Computed values

r2SCAN+rVV10 gives rock salt Al0.75Sc0.25N with As on 4.17% of the anion sites (stress-free, Al$_{36}$Sc$_{12}$N$_{46}$As$_2$ SQS supercell, one configuration) an As effective coordination number of 5.9 and an average bond length l$_{av}$ of As of 2.366 angstrom.
r2SCAN+rVV10 predicts that cubic zinc blende Al$_{0.67}$Sc$_{0.33}$N with As replacing 4.17% of the anions (stress-free, Al$_{32}$Sc$_{16}$N$_{46}$As$_2$ SQS supercell, one configuration) has an As effective coordination number of 4.0 and an average bond length l$_{av}$ of As of 2.328 angstrom.